Calculated properties

formula; case; method; remark; conduction-band offset shift Δ[Ec(GaS) − Ec(polar layer)] [eV]; change in the average electrostatic potential at the GaS atoms relative to that at the polar-layer atoms [V]
monolayer of GaS atop a polar Ga2Te3 monolayer isostructural with α-In2Se3; 2×2 on √3×√3R30° cells, polar layer strained, change on switching the dipole from away from GaS to toward it; rev-vdW-DF2 with spin-orbit coupling; "not checked against measurements; rough, as the gap is nearly or fully closed"; -0.652; 0.626